Relaxed structures from a DFT study of Co substituting for W at the coincidence interface of tetragonal WSi2(110) with Si-terminated 3C-SiC(111)

They can include metastable forms and reference structures, such as a clean host or a free molecule. Learned potentials proposed many of the starting structures, and made any amorphous part.

A slab (C36CoSi84W23, net moment 8.7 μB), relaxed in r2SCAN with the first 30 atoms held:
144
Lattice="9.0288 0 0 4.4595 7.8506 0 0 0 34.72" pbc="T T F"
Si 7.448 2.585 14.011
Si 13.433 7.814 14.011
Si 4.469 2.589 14.061
Si 10.497 2.604 14.068
Si 5.922 5.197 14.061
Si 11.966 5.221 14.061
Si 8.931 5.202 14.188
Si 7.412 7.81 14.188
Si 10.431 7.822 14.177
C 8.975 1.719 14.557
C 4.418 4.321 14.622
C 2.96 1.752 14.811
C 5.986 1.759 14.758
C 7.391 4.272 14.752
C 10.493 4.323 14.811
C 5.844 6.931 14.752
C 8.92 6.942 14.765
C 11.994 6.95 14.758
Si 8.912 1.682 16.43
Si 4.374 4.296 16.503
Si 4.36 1.635 16.777
W 6.633 2.964 16.818
Si 11.082 5.598 16.777
W 4.332 6.918 16.818
Si 2.108 0.339 16.876
Si 6.671 0.378 16.922
W 2.113 2.98 16.853
Si 8.843 4.28 16.876
Si 6.616 5.601 16.881
W 8.863 6.908 16.993
Si 4.46 2.591 6.5
Si 7.47 2.596 6.519
Si 10.482 2.596 6.517
Si 5.953 5.215 6.506
Si 8.958 5.214 6.513
Si 11.963 5.213 6.5
Si 7.436 7.828 6.513
Si 10.44 7.827 6.509
Si 13.454 7.827 6.519
C 2.962 1.72 7.138
C 5.965 1.719 7.133
C 8.979 1.721 7.138
C 4.446 4.337 7.112
C 7.456 4.34 7.141
C 10.465 4.34 7.138
C 5.935 6.954 7.141
C 8.941 6.954 7.145
C 11.948 6.952 7.133
Si 2.961 1.717 9.036
Si 5.96 1.715 9.031
Si 8.976 1.719 9.037
Si 4.443 4.336 9.01
Si 7.455 4.34 9.039
Si 10.463 4.34 9.036
Si 11.943 6.949 9.031
Si 5.934 6.952 9.039
Si 8.938 6.952 9.043
C 5.944 3.463 9.648
C 4.426 6.072 9.648
C 1.459 0.846 9.667
C 4.463 0.838 9.685
C 7.467 0.841 9.655
C 2.947 3.465 9.654
C 8.964 3.465 9.667
C 7.441 6.081 9.689
C 10.44 6.08 9.685
Si 7.463 0.839 11.543
Si 2.946 3.465 11.542
Si 5.946 3.46 11.534
Si 4.424 6.075 11.534
Si 1.458 0.847 11.559
Si 4.459 0.829 11.589
Si 8.964 3.464 11.559
Si 7.442 6.081 11.593
Si 10.431 6.082 11.589
C 7.45 2.586 12.139
C 13.436 7.815 12.139
C 4.448 2.577 12.179
C 10.484 2.597 12.177
C 5.932 5.203 12.176
C 11.945 5.209 12.179
C 10.436 7.824 12.243
C 8.94 5.187 12.251
C 7.405 7.826 12.251
Si 10.027 2.331 19.028
Si 3.22 3.625 19.022
W 3.253 1.014 19.134
W 7.769 1.017 19.142
Si 5.501 2.343 19.058
Si 7.74 3.605 19.079
W 5.477 4.939 19.117
W 9.995 4.943 19.134
Si 7.727 6.248 19.142
Si 12.261 6.242 19.058
Si 5.435 7.565 19.079
Si 9.983 7.561 19.142
Si 2.133 0.368 21.357
Si 6.657 0.371 21.362
Si 4.368 1.668 21.36
Si 8.887 1.669 21.37
W 2.109 2.979 21.377
W 6.622 2.978 21.373
Si 4.36 4.289 21.352
Si 8.88 4.289 21.357
Si 6.588 5.585 21.358
Si 11.114 5.59 21.36
W 4.337 6.903 21.373
W 8.852 6.904 21.4
W 3.251 1.017 23.641
W 7.767 1.017 23.642
Si 5.502 2.326 23.634
Si 10.021 2.329 23.641
Si 3.226 3.629 23.637
Si 7.744 3.631 23.633
W 5.479 4.94 23.621
W 9.996 4.941 23.641
Si 7.731 6.251 23.647
Si 12.246 6.251 23.634
Si 5.459 7.557 23.633
Si 9.974 7.557 23.648
Si 2.13 0.371 25.929
Si 6.652 0.369 25.944
Si 4.372 1.662 25.929
Si 8.88 1.665 25.943
W 2.128 2.99 25.911
W 6.623 2.979 25.87
Si 4.367 4.294 25.899
Si 8.88 4.286 25.929
Si 6.592 5.588 25.9
Si 11.11 5.598 25.929
W 4.338 6.904 25.87
W 8.833 6.893 25.911
Co 5.48 4.941 27.785
W 3.251 1.017 28.068
W 7.766 1.016 28.071
W 9.995 4.942 28.068
Si 5.53 2.408 28.182
Si 3.236 3.635 28.208
Si 7.66 3.647 28.183
Si 7.725 6.248 28.208
Si 12.33 6.237 28.182
Si 5.431 7.476 28.183
Si 10.045 2.344 28.265
Si 9.945 7.54 28.265

A slab (C36CoSi84W23, net moment 5.7 μB), relaxed in r2SCAN with the first 30 atoms held:
144
Lattice="9.0288 0 0 4.4595 7.8506 0 0 0 34.72" pbc="T T F"
Si 7.448 2.585 14.011
Si 13.433 7.814 14.011
Si 4.469 2.589 14.061
Si 10.497 2.604 14.068
Si 5.922 5.197 14.061
Si 11.966 5.221 14.061
Si 8.931 5.202 14.188
Si 7.412 7.81 14.188
Si 10.431 7.822 14.177
C 8.975 1.719 14.557
C 4.418 4.321 14.622
C 2.96 1.752 14.811
C 5.986 1.759 14.758
C 7.391 4.272 14.752
C 10.493 4.323 14.811
C 5.844 6.931 14.752
C 8.92 6.942 14.765
C 11.994 6.95 14.758
Si 8.912 1.682 16.43
Si 4.374 4.296 16.503
Si 4.36 1.635 16.777
W 6.633 2.964 16.818
Si 11.082 5.598 16.777
W 4.332 6.918 16.818
Si 2.108 0.339 16.876
Si 6.671 0.378 16.922
W 2.113 2.98 16.853
Si 8.843 4.28 16.876
Si 6.616 5.601 16.881
W 8.863 6.908 16.993
Co 7.459 6.091 4.792
Si 4.474 2.585 6.46
Si 10.47 2.588 6.476
Si 11.965 5.228 6.46
Si 6.064 5.279 6.474
Si 8.848 5.278 6.48
Si 7.438 7.701 6.48
Si 7.473 2.621 6.565
Si 4.448 7.817 6.565
Si 10.42 7.815 6.556
C 2.963 1.676 7.024
C 4.486 4.361 7
C 10.428 4.362 7.024
C 5.966 1.72 7.127
C 8.981 1.722 7.137
C 11.949 6.952 7.127
C 7.457 4.325 7.243
C 5.922 6.962 7.243
C 8.956 6.962 7.248
Si 2.961 1.7 8.98
Si 5.957 1.718 9.034
Si 8.98 1.722 9.042
Si 4.459 4.345 8.955
Si 10.448 4.349 8.98
Si 11.943 6.945 9.034
Si 7.455 4.339 9.087
Si 5.934 6.953 9.087
Si 8.94 6.953 9.091
C 2.947 3.465 9.573
C 4.457 0.849 9.69
C 7.468 0.841 9.651
C 1.466 0.856 9.673
C 5.934 3.463 9.654
C 8.976 3.465 9.673
C 4.421 6.063 9.654
C 7.443 6.082 9.734
C 10.447 6.071 9.69
Si 7.463 0.839 11.541
Si 2.946 3.465 11.508
Si 5.939 3.461 11.536
Si 4.421 6.068 11.536
Si 4.455 0.835 11.591
Si 1.463 0.852 11.562
Si 8.971 3.465 11.562
Si 7.443 6.082 11.615
Si 10.434 6.075 11.591
C 7.451 2.588 12.136
C 13.438 7.815 12.136
C 4.441 2.581 12.175
C 10.491 2.601 12.174
C 5.93 5.202 12.183
C 11.945 5.201 12.175
C 10.435 7.824 12.239
C 8.943 5.186 12.26
C 7.405 7.829 12.26
Si 10.028 2.331 19.029
Si 3.221 3.625 19.021
W 3.254 1.013 19.134
W 7.769 1.016 19.14
Si 5.502 2.343 19.058
Si 7.74 3.604 19.079
W 5.478 4.938 19.117
W 9.995 4.943 19.134
Si 7.727 6.247 19.142
Si 12.262 6.241 19.058
Si 5.436 7.564 19.079
Si 9.983 7.56 19.143
Si 2.134 0.366 21.354
Si 6.658 0.37 21.36
Si 4.369 1.668 21.357
Si 8.889 1.668 21.368
W 2.112 2.979 21.378
W 6.625 2.973 21.373
Si 4.364 4.289 21.356
Si 8.88 4.289 21.354
Si 6.587 5.583 21.363
Si 11.116 5.589 21.357
W 4.336 6.906 21.373
W 8.852 6.901 21.401
W 3.252 1.016 23.636
Si 5.501 2.332 23.629
Si 10.027 2.33 23.63
Si 7.741 3.635 23.628
W 5.48 4.939 23.618
W 9.997 4.939 23.636
Si 12.252 6.245 23.629
Si 5.463 7.548 23.628
Si 9.972 7.553 23.638
W 7.769 1.016 23.655
Si 3.238 3.634 23.653
Si 7.722 6.244 23.663
Si 2.136 0.367 25.907
Si 6.647 0.363 25.929
Si 4.37 1.663 25.907
Si 8.889 1.668 25.928
W 2.133 2.99 25.903
W 6.62 2.986 25.884
Si 8.882 4.289 25.907
Si 11.112 5.591 25.907
W 4.345 6.894 25.884
W 8.833 6.89 25.903
Si 4.401 4.311 25.983
Si 6.562 5.568 25.985
W 3.253 1.015 28.052
W 7.767 1.015 28.055
Si 5.543 2.299 28.139
Si 7.749 3.583 28.139
W 9.997 4.94 28.052
Si 12.245 6.296 28.139
Si 5.422 7.581 28.139
Si 10.061 2.35 28.236
Si 3.196 3.609 28.203
Si 7.769 6.271 28.203
Si 9.933 7.53 28.237

A slab (C36CoSi84W23, net moment 7.7 μB), relaxed in r2SCAN with the first 30 atoms held:
144
Lattice="9.0288 0 0 4.4595 7.8506 0 0 0 34.72" pbc="T T F"
Si 7.448 2.585 14.011
Si 13.433 7.814 14.011
Si 4.469 2.589 14.061
Si 10.497 2.604 14.068
Si 5.922 5.197 14.061
Si 11.966 5.221 14.061
Si 8.931 5.202 14.188
Si 7.412 7.81 14.188
Si 10.431 7.822 14.177
C 8.975 1.719 14.557
C 4.418 4.321 14.622
C 2.96 1.752 14.811
C 5.986 1.759 14.758
C 7.391 4.272 14.752
C 10.493 4.323 14.811
C 5.844 6.931 14.752
C 8.92 6.942 14.765
C 11.994 6.95 14.758
Si 8.912 1.682 16.43
Si 4.374 4.296 16.503
Si 4.36 1.635 16.777
W 6.633 2.964 16.818
Si 11.082 5.598 16.777
W 4.332 6.918 16.818
Si 2.108 0.339 16.876
Si 6.671 0.378 16.922
W 2.113 2.98 16.853
Si 8.843 4.28 16.876
Si 6.616 5.601 16.881
W 8.863 6.908 16.993
Co 2.935 1.704 5.011
Si 2.996 0.007 6.516
Si 1.488 2.596 6.517
Si 4.408 2.56 6.542
Si 7.474 2.599 6.507
Si 5.958 5.214 6.496
Si 8.961 5.214 6.512
Si 11.959 5.212 6.475
Si 10.438 7.823 6.487
Si 13.469 7.836 6.496
C 5.956 1.723 7.101
C 8.987 1.73 7.118
C 4.445 4.326 7.08
C 7.457 4.34 7.137
C 10.468 4.343 7.132
C 5.948 6.956 7.119
C 8.945 6.954 7.139
C 11.957 6.957 7.105
C 2.949 1.712 7.282
Si 5.954 1.715 9.022
Si 8.981 1.722 9.026
Si 4.441 4.33 9
Si 7.456 4.34 9.034
Si 10.466 4.34 9.033
Si 5.94 6.955 9.028
Si 8.94 6.954 9.04
Si 11.945 6.95 9.012
Si 2.955 1.714 9.102
C 7.467 0.843 9.636
C 5.944 3.462 9.639
C 4.428 6.071 9.629
C 1.447 0.839 9.687
C 4.47 0.834 9.704
C 2.948 3.473 9.673
C 8.966 3.466 9.662
C 7.443 6.082 9.684
C 10.445 6.083 9.677
Si 7.462 0.839 11.535
Si 5.945 3.459 11.53
Si 4.424 6.074 11.526
Si 1.452 0.843 11.568
Si 4.464 0.826 11.598
Si 2.947 3.471 11.552
Si 8.965 3.464 11.556
Si 7.442 6.082 11.59
Si 10.433 6.083 11.585
C 7.451 2.586 12.135
C 13.43 7.812 12.139
C 4.448 2.577 12.181
C 10.484 2.597 12.179
C 5.932 5.203 12.171
C 8.941 5.188 12.247
C 11.945 5.212 12.181
C 10.44 7.823 12.245
C 7.404 7.825 12.254
Si 10.027 2.331 19.028
Si 3.221 3.625 19.021
W 3.254 1.013 19.133
W 7.769 1.017 19.14
Si 5.502 2.343 19.058
Si 7.74 3.604 19.079
W 5.478 4.938 19.117
W 9.995 4.943 19.134
Si 7.726 6.247 19.142
Si 12.262 6.241 19.058
Si 5.435 7.564 19.079
Si 9.983 7.56 19.143
Si 2.134 0.366 21.354
Si 6.658 0.37 21.36
Si 4.368 1.668 21.357
Si 8.888 1.668 21.368
W 2.111 2.979 21.378
W 6.625 2.973 21.373
Si 4.363 4.29 21.356
Si 8.879 4.289 21.354
Si 6.586 5.583 21.363
Si 11.115 5.589 21.357
W 4.336 6.906 21.373
W 8.851 6.902 21.401
W 3.252 1.016 23.635
Si 5.501 2.332 23.629
Si 10.026 2.33 23.629
Si 7.74 3.635 23.628
W 5.479 4.939 23.618
W 9.996 4.94 23.635
Si 12.252 6.245 23.629
Si 5.462 7.549 23.628
Si 9.971 7.554 23.637
W 7.768 1.016 23.655
Si 3.237 3.634 23.652
Si 7.721 6.244 23.663
Si 2.135 0.367 25.906
Si 6.646 0.363 25.929
Si 4.369 1.664 25.906
Si 8.888 1.668 25.927
W 2.132 2.991 25.902
W 6.619 2.986 25.884
Si 8.881 4.289 25.906
Si 11.111 5.591 25.906
W 4.344 6.894 25.884
W 8.832 6.891 25.902
Si 4.4 4.311 25.984
Si 6.561 5.568 25.986
W 3.252 1.016 28.051
W 7.767 1.014 28.055
Si 5.542 2.297 28.139
Si 7.75 3.581 28.139
W 9.995 4.94 28.051
Si 12.242 6.296 28.138
Si 5.422 7.583 28.138
Si 10.062 2.351 28.235
Si 3.197 3.612 28.2
Si 7.766 6.271 28.2
Si 9.931 7.53 28.235
